Calculated properties

Mg3Nb2O8 in R-3m; r2SCAN+D3(BJ); static dielectric constant: 8
KGaO2 in I-42d; DFT (PBEsol); static dielectric constant: 9